Relaxed structures from a DFT study of interstitial Mg in GaAl3P4 (P-43m)

They can include metastable forms and reference structures, such as a clean host or a free molecule. Learned potentials proposed many of the starting structures, and made any amorphous part.

A periodic cell (Al18Ga6MgP24, charge +2), relaxed in HSE06:
49
Lattice="-5.4726 -5.4726 5.4726 -5.4726 5.4726 5.4726 -5.4726 0 -10.9453" pbc="T T T"
P -6.811 1.322 -6.85
Al -8.197 -2.611 -5.464
Al -8.195 2.591 -5.463
Ga -5.45 -0.009 -5.443
P -9.582 -4.085 -4.062
P -6.81 -1.363 -4.07
P -9.581 1.323 -4.078
Al -10.89 2.772 -2.772
Al -10.974 -2.7 -2.681
Al -8.178 -0.004 -2.713
Al -2.735 -0.02 -2.735
Al -5.41 2.673 -2.672
P -9.528 -1.4 -1.366
P -4.091 -1.376 -1.366
P -12.28 1.387 -1.39
P -6.81 -4.095 -1.336
P -6.83 1.356 -1.346
P -9.575 4.071 -1.327
Al -8.178 -2.748 0.037
Mg -13.667 -0.013 0.01
Ga -10.794 -0.009 0.02
Ga -5.458 -0.025 0.007
Ga -0.121 -0.008 -0.003
Al -8.177 2.721 0.023
P -9.558 -4.113 1.375
P -12.284 -1.415 1.413
P -6.824 -1.374 1.384
P -9.536 1.374 1.408
P -4.088 1.355 1.364
P -6.829 4.1 1.38
Al -5.466 -2.745 2.734
Al -2.741 -0.005 2.731
Al -5.507 2.673 2.689
Al -8.182 -0.022 2.753
Al -10.924 2.728 2.756
Al -13.666 -0.008 2.883
P -6.854 -4.098 4.084
P -9.562 -1.372 4.112
P -4.111 -1.362 4.089
P -6.835 1.362 4.115
P -4.106 4.057 4.079
Al -8.214 -2.752 5.467
Ga -10.934 -0.023 5.48
Ga -5.472 -0.008 5.46
Al -8.213 2.725 5.457
P -6.817 -1.401 6.818
P -9.583 1.375 6.825
P -6.859 4.075 6.857
Al -8.198 -0.007 8.081

A periodic cell (Al18Ga6MgP24, charge +1, net moment 1 μB), relaxed in HSE06:
49
Lattice="-5.4726 -5.4726 5.4726 -5.4726 5.4726 5.4726 -5.4726 0 -10.9453" pbc="T T T"
Al -8.145 -0.06 -8.175
P -6.835 1.382 -6.867
Al -8.202 -2.731 -5.498
Ga -10.91 -0.018 -5.472
Ga -5.495 -0.019 -5.52
Al -8.203 2.737 -5.497
P -4.099 1.344 -4.168
P -9.558 -4.093 -4.124
P -12.288 -1.363 -4.106
P -6.829 -1.38 -4.131
P -9.566 1.382 -4.127
Al -10.926 -2.738 -2.756
Al -8.26 -0.062 -2.818
Al -10.95 2.735 -2.767
Al -13.658 -0.008 -2.747
Al -2.776 0.075 -2.711
P -6.866 -4.092 -1.421
P -15.028 -1.358 -1.38
P -9.571 -1.378 -1.384
P -4.077 -1.398 -1.413
P -6.878 1.345 -1.436
P -12.314 1.38 -1.398
P -9.59 4.108 -1.413
Ga -10.965 -0.014 -0.058
Al -8.206 -2.744 -0.03
Ga -5.465 -0.106 -0.027
Ga -16.383 -0.014 0.01
Al -8.326 2.724 -0.02
Mg -5.468 2.737 -0.027
P -12.323 -1.358 1.33
P -9.614 1.343 1.344
P -6.85 -1.397 1.362
P -4.056 1.345 1.388
P -6.877 4.132 1.384
Al -10.93 -2.744 2.593
Al -5.456 -2.746 2.716
Al -13.692 -0.01 2.699
Al -8.154 0.073 2.663
Al -10.948 2.728 2.709
Al -5.473 2.726 2.831
P -9.522 -1.344 4.041
P -6.788 -4.13 4.084
P -4.105 -1.378 4.083
P -6.834 1.342 4.122
Al -8.078 -2.75 5.448
Ga -10.941 0.146 5.446
Al -8.199 2.727 5.456
P -9.543 1.377 6.844
P -6.834 4.095 6.81

A periodic cell (Al18Ga6MgP24), relaxed in HSE06:
49
Lattice="-5.4726 -5.4726 5.4726 -5.4726 5.4726 5.4726 -5.4726 0 -10.9453" pbc="T T T"
P -6.894 1.372 -6.834
Al -8.339 -2.66 -5.535
Al -8.291 2.695 -5.46
Ga -5.545 0.046 -5.429
P -9.563 -4.15 -4.121
P -6.839 -1.448 -4.135
P -9.623 1.297 -4.116
P -4.136 1.37 -4.078
Al -8.197 -0.087 -2.777
Al -10.961 2.729 -2.754
Al -10.963 -2.786 -2.748
Al -2.751 0.002 -2.738
Al -5.52 2.692 -2.684
Al -5.443 -2.663 -2.638
P -9.566 -1.483 -1.413
P -12.458 1.43 -1.429
P -4.09 -1.324 -1.302
P -6.864 1.297 -1.34
P -9.717 4.079 -1.256
Ga -10.006 0.827 -0.968
Al -8.231 -2.79 -0.021
Ga -0.026 -0.011 -0.02
Al -8.221 2.733 -0.007
Ga -5.503 -0.008 0.056
Mg -11.952 0.732 0.967
P -6.893 -1.404 1.365
P -1.389 -1.357 1.362
P -4.134 1.371 1.391
P -6.858 4.117 1.361
P -12.51 -1.538 1.533
P -9.559 1.429 1.476
Al -5.52 -2.76 2.72
Al -2.761 0 2.733
Al -5.52 2.733 2.735
Al -8.243 -0.047 2.76
Al -13.849 -0.127 2.864
P -12.332 1.317 4.048
P -6.871 -4.105 4.108
P -9.61 -1.4 4.116
P -4.206 -1.327 4.06
P -6.896 1.363 4.095
P -4.15 4.075 4.105
Al -8.245 -2.754 5.482
Ga -10.957 -0.007 5.463
Ga -5.558 -0.003 5.474
Al -8.223 2.728 5.494
P -9.602 1.356 6.843
P -6.875 -1.405 6.852
Al -8.269 -0.049 8.202

A periodic cell (Al18Ga6MgP24, charge +2), relaxed in DD-RSH-CAM with forces of up to 0.10 eV/Å left:
49
Lattice="-5.4726 -5.4726 5.4726 -5.4726 5.4726 5.4726 -5.4726 0 -10.9453" pbc="T T T"
P -6.814 1.324 -6.853
Al -8.197 -2.613 -5.464
Al -8.195 2.593 -5.463
Ga -5.45 -0.009 -5.443
P -9.58 -4.085 -4.062
P -6.813 -1.366 -4.067
P -9.578 1.325 -4.075
Al -10.89 2.77 -2.771
Al -10.975 -2.702 -2.683
Al -8.178 -0.004 -2.713
Al -2.736 -0.02 -2.735
Al -5.41 2.676 -2.674
P -9.524 -1.405 -1.371
P -4.089 -1.378 -1.369
P -12.283 1.387 -1.39
P -6.832 1.36 -1.35
P -6.813 -4.092 -1.339
P -9.572 4.068 -1.328
Al -8.177 -2.748 0.037
Mg -13.667 -0.013 0.01
Ga -10.79 -0.01 0.019
Ga -5.458 -0.023 0.007
Ga -0.125 -0.009 -0.002
Al -8.176 2.721 0.023
P -9.556 -4.11 1.377
P -12.287 -1.414 1.413
P -6.826 -1.376 1.386
P -9.532 1.378 1.412
P -4.085 1.359 1.368
P -6.832 4.099 1.382
Al -5.466 -2.746 2.734
Al -2.741 -0.005 2.731
Al -5.507 2.675 2.692
Al -8.181 -0.022 2.753
Al -10.924 2.728 2.756
Al -13.666 -0.008 2.882
P -6.858 -4.095 4.08
P -9.559 -1.374 4.11
P -4.108 -1.365 4.086
P -6.838 1.365 4.113
P -4.102 4.057 4.079
Al -8.215 -2.752 5.467
Ga -10.934 -0.023 5.48
Ga -5.471 -0.008 5.46
Al -8.213 2.725 5.457
P -6.82 -1.404 6.82
P -9.58 1.378 6.828
P -6.863 4.069 6.862
Al -8.198 -0.007 8.083

A periodic cell (Al18Ga6MgP24, charge +1, net moment 1 μB), relaxed in DD-RSH-CAM:
49
Lattice="-5.4726 -5.4726 5.4726 -5.4726 5.4726 5.4726 -5.4726 0 -10.9453" pbc="T T T"
Al -8.146 -0.06 -8.177
P -6.839 1.386 -6.871
Al -8.202 -2.729 -5.498
Ga -10.909 -0.018 -5.47
Ga -5.496 -0.018 -5.522
Al -8.203 2.738 -5.497
P -9.555 -4.088 -4.122
P -12.291 -1.366 -4.104
P -6.831 -1.382 -4.128
P -9.562 1.386 -4.122
Al -10.925 -2.737 -2.756
Al -8.258 -0.062 -2.817
Al -10.95 2.736 -2.767
Al -13.657 -0.008 -2.746
Al -2.774 0.076 -2.713
P -6.87 -4.09 -1.425
P -15.026 -1.361 -1.383
P -9.568 -1.381 -1.385
P -4.073 -1.401 -1.417
P -6.878 1.346 -1.436
P -12.317 1.384 -1.401
P -9.587 4.106 -1.414
Ga -10.966 -0.014 -0.058
Al -8.206 -2.745 -0.03
Ga -5.465 -0.11 -0.027
Ga -16.381 -0.014 0.011
Al -8.324 2.723 -0.02
Mg -5.468 2.736 -0.027
P -9.57 -4.127 1.306
P -12.325 -1.361 1.334
P -9.612 1.345 1.346
P -6.854 -1.4 1.366
P -4.056 1.346 1.388
P -6.877 4.129 1.383
Al -10.931 -2.745 2.595
Al -5.456 -2.746 2.716
Al -13.693 -0.01 2.698
Al -8.156 0.074 2.665
Al -10.948 2.727 2.709
Al -5.473 2.725 2.829
P -9.522 -1.347 4.041
P -6.79 -4.128 4.081
P -4.103 -1.38 4.08
P -6.836 1.345 4.121
Al -8.08 -2.751 5.448
Ga -10.94 0.148 5.446
Al -8.199 2.726 5.457
P -9.539 1.379 6.848
P -6.837 4.093 6.811

A periodic cell (Al18Ga6MgP24), relaxed in DD-RSH-CAM with forces of up to 0.11 eV/Å left:
49
Lattice="-5.4726 -5.4726 5.4726 -5.4726 5.4726 5.4726 -5.4726 0 -10.9453" pbc="T T T"
P -6.897 1.374 -6.837
Al -8.339 -2.661 -5.534
Al -8.288 2.696 -5.459
Ga -5.542 0.046 -5.431
P -9.561 -4.149 -4.118
P -6.838 -1.453 -4.136
P -9.618 1.3 -4.11
P -4.133 1.372 -4.075
Al -8.195 -0.092 -2.78
Al -10.966 2.729 -2.756
Al -10.963 -2.787 -2.748
Al -2.751 0.003 -2.737
Al -5.52 2.693 -2.686
Al -5.444 -2.664 -2.638
P -9.567 -1.487 -1.412
P -12.457 1.428 -1.426
P -4.089 -1.325 -1.305
P -6.872 1.301 -1.345
P -9.714 4.07 -1.259
Ga -10.008 0.824 -0.966
Al -8.231 -2.792 -0.021
Ga -0.027 -0.01 -0.021
Al -8.219 2.734 -0.001
Ga -5.505 -0.007 0.055
Mg -11.955 0.737 0.971
P -6.896 -1.407 1.366
P -1.394 -1.357 1.362
P -4.133 1.375 1.392
P -6.859 4.116 1.366
P -12.504 -1.532 1.528
P -9.562 1.427 1.476
Al -5.52 -2.758 2.72
Al -2.763 0.002 2.732
Al -5.519 2.734 2.736
Al -8.244 -0.049 2.759
Al -13.848 -0.128 2.863
P -12.334 1.318 4.046
P -6.874 -4.1 4.105
P -9.609 -1.403 4.114
P -4.203 -1.328 4.059
P -6.899 1.366 4.091
P -4.147 4.072 4.105
Al -8.245 -2.753 5.482
Ga -10.955 -0.005 5.465
Ga -5.558 -0.001 5.476
Al -8.224 2.728 5.493
P -9.597 1.359 6.849
P -6.876 -1.408 6.855
Al -8.267 -0.051 8.204

A periodic cell (Al18Ga6MgP24, charge +1, net moment 1 μB), relaxed in HSE06:
49
Lattice="-5.4726 -5.4726 5.4726 -5.4726 5.4726 5.4726 -5.4726 0 -10.9453" pbc="T T T"
P -6.824 1.338 -6.874
Al -8.216 -2.588 -5.5
Ga -5.464 -0.013 -5.477
Al -8.217 2.627 -5.501
P -9.603 -4.06 -4.093
P -6.825 -1.351 -4.1
P -9.594 1.338 -4.113
Al -2.749 0.006 -2.768
Al -10.9 2.807 -2.812
Al -11.002 -2.665 -2.71
Al -5.461 -2.725 -2.743
Al -8.204 -0.007 -2.749
Al -5.415 2.685 -2.696
P -6.828 -4.083 -1.378
P -9.549 -1.389 -1.388
P -4.104 -1.354 -1.394
P -12.289 1.413 -1.425
P -6.855 1.368 -1.383
P -9.583 4.086 -1.356
Al -8.188 -2.737 0.006
Mg -13.683 -0.002 -0.022
Ga -10.821 -0.018 -0.003
Ga -5.474 0.008 -0.027
Ga -0.13 0.009 -0.029
Al -8.189 2.737 -0.001
P -9.573 -4.1 1.341
P -4.1 1.367 1.339
P -6.842 4.119 1.348
P -12.291 -1.409 1.391
P -6.84 -1.353 1.352
P -1.405 -1.378 1.352
P -9.559 1.391 1.374
Al -5.486 -2.735 2.706
Al -8.203 0.01 2.721
Al -2.75 0.006 2.712
Al -5.527 2.676 2.658
Al -13.681 -0.013 2.835
P -4.131 4.07 4.04
P -6.872 -4.078 4.06
P -9.577 -1.349 4.083
P -4.13 -1.346 4.057
P -6.851 1.377 4.091
Al -8.237 -2.741 5.438
Ga -5.487 0.005 5.438
Al -8.23 2.735 5.428
Ga -10.949 0.009 5.451
P -6.843 -1.382 6.789
P -9.597 1.394 6.803
Al -8.207 0.01 8.069

A periodic cell (Al18Ga6MgP24, charge +1, net moment 1 μB), relaxed in DD-RSH-CAM:
49
Lattice="-5.4726 -5.4726 5.4726 -5.4726 5.4726 5.4726 -5.4726 0 -10.9453" pbc="T T T"
P -6.829 1.342 -6.879
Al -8.215 -2.589 -5.5
Ga -5.464 -0.011 -5.478
Al -8.217 2.631 -5.501
P -9.6 -4.057 -4.092
P -6.829 -1.354 -4.097
P -9.59 1.341 -4.11
Al -2.748 0.008 -2.768
Al -10.899 2.807 -2.811
Al -11.001 -2.664 -2.71
Al -5.461 -2.726 -2.745
Al -8.203 -0.005 -2.749
Al -5.416 2.685 -2.697
P -6.831 -4.079 -1.382
P -9.544 -1.393 -1.394
P -4.101 -1.356 -1.399
P -12.292 1.415 -1.427
P -6.857 1.373 -1.387
P -9.578 4.084 -1.36
Al -8.188 -2.738 0.006
Mg -13.683 -0.002 -0.023
Ga -10.82 -0.017 -0.005
Ga -5.474 0.011 -0.028
Ga -0.13 0.005 -0.027
Al -8.188 2.736 -0.002
P -9.57 -4.096 1.344
P -4.097 1.372 1.343
P -12.293 -1.41 1.391
P -6.843 -1.355 1.353
P -1.41 -1.384 1.356
P -9.554 1.395 1.377
P -6.845 4.116 1.35
Al -5.487 -2.735 2.704
Al -8.202 0.011 2.721
Al -2.75 0.005 2.712
Al -5.528 2.678 2.658
Al -13.68 -0.012 2.831
P -4.129 4.068 4.038
P -6.874 -4.075 4.057
P -9.573 -1.352 4.079
P -4.127 -1.35 4.053
P -6.854 1.38 4.089
Al -8.238 -2.74 5.437
Ga -5.486 0.004 5.438
Al -8.231 2.735 5.428
Ga -10.949 0.01 5.45
P -6.847 -1.385 6.791
P -9.593 1.396 6.806
Al -8.207 0.008 8.07
